When Ca3La2Ge3O12 [Ia-3d] is calculated with r2SCAN, the density is 4.76 g/cm³, the energy above competing phases is 79 meV/atom and the cohesive energy is 5.79 eV/atom.

We ran optB86b-vdW on SrMg2N2 [P-3m1] and found that its density is 3.79 g/cm³ and its energy above competing phases is -44 meV/atom.

When MgHgTe₂ [No. 122] is calculated with r2SCAN, the density is 5.72 g/cm³ and the energy above competing phases is 13 meV/atom.

We ran r2SCAN on Ce₃Pd₅Si [No. 74] and found that its density is 8.90 g/cm³, its energy above competing phases is -7 meV/atom, its cohesive energy is 4.99 eV/atom and its states at Fermi level is 0.80 per eV per atom.

When BaYCd₄ [No. 191] is calculated with r2SCAN, the density is 6.41 g/cm³, the energy above competing phases is -14 meV/atom, the cohesive energy is 2.13 eV/atom and the states at Fermi level is 0.67 per eV per atom.

When Sc₂MoO₆ [No. 136] is calculated with r2SCAN, the density is 4.45 g/cm³, the energy above competing phases is 50 meV/atom and the cohesive energy is 6.47 eV/atom.

We ran r2SCAN+U on NiNb2O6 [C2/c] and found that its density is 4.28 g/cm³ and its energy above competing phases is 151 meV/atom.

We ran r2SCAN on lithium orthothioborate [No. 62] and found that its density is 1.68 g/cm³, its energy above competing phases is -6 meV/atom and its cohesive energy is 4.01 eV/atom.

We ran r2SCAN on Y₅SeS₅ [No. 12] and found that its density is 4.40 g/cm³, its energy above competing phases is 33 meV/atom, its cohesive energy is 5.74 eV/atom and its states at Fermi level is 0.30 per eV per atom.

We ran r2SCAN on molybdenum(III) oxide [No. 167] and found that its density is 7.62 g/cm³, its energy above competing phases is 27 meV/atom, its cohesive energy is 5.83 eV/atom and its states at Fermi level is 0.12 per eV per atom.

When silver(III) oxide [No. 43] is calculated with r2SCAN, the density is 7.00 g/cm³, the energy above competing phases is 86 meV/atom and the cohesive energy is 2.90 eV/atom. In the lab, Ag2O3 (Fdd2) shows a density of 7.084 g/cm³.

We ran r2SCAN+rVV10 on Ho₂ZnSb₄ [No. 115] and found that its density is 8.17 g/cm³, its energy above competing phases is 30 meV/atom and its states at Fermi level is 0.30 per eV per atom.

We ran HSE06 on Cs10Mo6N15 [R-3c] and found that its density is 4.91 g/cm³ and its energy above competing phases is -47 meV/atom.

When TlIBr [No. 52] is calculated with r2SCAN+rVV10, the density is 5.81 g/cm³ and the cohesive energy is 2.35 eV/atom.

We ran rev-vdW-DF2 on Dy₂(CN₂)₃ [No. 12] and found that its density is 5.31 g/cm³ and its energy above competing phases is -175 meV/atom.

We ran r2SCAN+rVV10 on Sr₅Mo₂N₇ [No. 2] and found that its density is 4.92 g/cm³, its energy above competing phases is -14 meV/atom and its cohesive energy is 5.11 eV/atom.

We ran r2SCAN on AgZnGaS₃ [No. 8] and found that its density is 4.50 g/cm³, its energy above competing phases is 22 meV/atom and its cohesive energy is 3.40 eV/atom.

When InGa₂N₃ [No. 36] is calculated with r2SCAN+rVV10, the density is 6.55 g/cm³, the energy above competing phases is 10 meV/atom and the cohesive energy is 4.37 eV/atom.

We ran r2SCAN on SrRu₂ [No. 227] and found that its density is 8.25 g/cm³, its energy above competing phases is 339 meV/atom, its cohesive energy is 4.45 eV/atom and its states at Fermi level is 0.77 per eV per atom.

We ran r2SCAN on Mg₂TeO₅ [No. 15] and found that its density is 4.80 g/cm³, its energy above competing phases is 10 meV/atom and its cohesive energy is 4.60 eV/atom.

We ran r2SCAN on CaNi₅Si₂ [No. 139] and found that its density is 6.54 g/cm³, its energy above competing phases is 228 meV/atom, its cohesive energy is 4.59 eV/atom and its states at Fermi level is 0.31 per eV per atom.

We ran r2SCAN+rVV10 on Ca₄TeS₃ [No. 160] and found that its density is 2.38 g/cm³, its energy above competing phases is 377 meV/atom and its cohesive energy is 4.54 eV/atom.

When MgZn2Se3 [Cc] is calculated with r2SCAN+rVV10, the density is 4.60 g/cm³, the energy above competing phases is 20 meV/atom and the cohesive energy is 3.24 eV/atom.

We ran r2SCAN on Sr₄CaO₅ [No. 166] and found that its density is 4.74 g/cm³, its energy above competing phases is 18 meV/atom and its cohesive energy is 5.35 eV/atom.